Simulation summary

V2FeGe (Ama2), (100) surface, ending in half a plane of V over VFeGe by r²SCAN → outer atoms move out from slab middle (V) -0.03 Å
Sr$_{2}$Ca$_{2}$P$_{2}$O (I4/mmm), (101) surface, outermost layer half a layer of CaO, subsurface Sr, from the bulk band edges by r²SCAN → electron affinity 1.10 eV
lithium beryllium nitride (LiBeN) (P2$_{1}$/c), beryllium-site vacancy by r2SCAN with HSE06 band edges → transition level above valence band (-1/-2) 2.14 eV, transition level below conduction band (-1/-2) 1.76 eV
DyScSb (P4/nmm), (100) surface, ending in DyScSb over DyScSb by r2SCAN+rVV10 → surface energy 1.38 J/m²